low-density amorphous InGaZnO4 (5.53 g/cm³), In atom (neighbours O at 2.07, 2.10, 2.15, 2.16, 2.23 and 2.53 Å; nearest metal Ga at 2.96 Å; 4.64 Å from the defect) at an O vacancy (charge +1; the missing O was bonded to 2 In and 1 Ga; nearest metals In at 1.9 Å, In at 2.2 Å, Ga at 2.9 Å, Ga at 3.2 Å and Zn at 3.2 Å) by r2SCAN (remark: not checked against measurements; a learned potential made the glass; this method's Ga and In couplings were 30 to 70% too small in two measured radicals; the isotropic part lacks core polarization; this form is never the stable one in HSE06) → isotropic hyperfine interaction with the indium-115 nucleus 75.2 MHz, ¹¹⁵In hyperfine coupling tensor principal component (smallest in magnitude) 72.4 MHz, ¹¹⁵In HFCC (intermediate-magnitude principal component) 73.2 MHz, largest-magnitude eigenvalue of the In-115 hyperfine matrix 79.9 MHz
amorphous 3:1:1 indium-gallium-zinc oxide, In atom (neighbours O at 2.06, 2.11, 2.14, 2.16 and 2.20 Å; nearest metal In at 3.20 Å; 4.74 Å from the defect) at an O vacancy (charge +1; the missing O was bonded to 3 In and 1 Ga; nearest metals In at 1.9 Å, Ga at 2.0 Å, In at 2.7 Å, In at 2.7 Å and In at 3.6 Å) by HSE06 on r2SCAN geometries (remark: not checked against measurements; a learned potential made the glass; this method's Ga and In couplings were 30 to 70% too small in two measured radicals; the isotropic part lacks core polarization; this form is never the stable one in HSE06) → isotropic hyperfine interaction with the indium-115 nucleus 74.6 MHz, ¹¹⁵In hyperfine coupling tensor principal component (smallest in magnitude) 72.2 MHz, ¹¹⁵In HFCC (intermediate-magnitude principal component) 72.6 MHz, largest-magnitude eigenvalue of the In-115 hyperfine matrix 79.2 MHz